DFT results

According to DFT (r2SCAN), Hf3C2O (C2/m) has a formation energy of -1.67 eV per atom.
At the DFT (r2SCAN) level, C<sub>2</sub>GaZr<sub>3</sub> (P6<sub>3</sub>/mmc) shows a formation energy of -0.92 eV per atom.